First-principles data

Task: estimate the DFT (r2SCAN) result for CaCoRu2B2 (Cmmm).
Answer: ΔH_f -0.3 eV atom⁻¹